{"formula": "LaMg5", "sg": "P4/mmm, No. 123", "xc": "hybrid DFT (HSE06)", "remark": "doubtful: it includes the strain energy of another functional's geometry", "heat of formation [eV atom⁻¹]": -0.06}